Calculated properties

We ran r2SCAN+rVV10 on the reaction C8H18O3P* → C8H17* + HO3P* at a full inhibitor layer of octylphosphonic acid (bound by OctPO3H2 → PC8H18O3* + ½ H2; 5.4 per nm²) on Cu (111), bare (1.48 nm² cell) (remark: a surface atom is also pulled from its site; an unconfirmed saddle; other bonds change too) and found that its net Bader charge of the reacting Cu atom at the TS is 0.62 e, its net Bader charge of the reacting C atom at the TS is -0.19 e and its net Bader charge of the reacting P atom at the TS is 2.96 e.